Calculated properties

1. AlPO4 (Cmcm), element: O: r²SCAN mean screening shift of O 1s 3.09 eV
2. A-type promethium(III) oxide, element: O: r²SCAN mean screening shift of O 1s 1.34 eV